{"compound": "Nb2V4O9", "space_group": "Cc", "method": "DFT-HSE06", "remark": "the magnetic order is undecided", "largest atomic moment [μB]": 2.06, "magnetisation [T]": 0.00, "lead of parallel spins over the best other order [meV per magnetic atom]": -219}